DFT results

[r²SCAN+rVV10 with HSE06 band edges] cubic RuAl (100)/cubic CrN (100) stack (remark: this method failed a lab check: a barrier's change between two metals on one substrate): electron barrier = 0.32 eV, hole barrier = 1.30 eV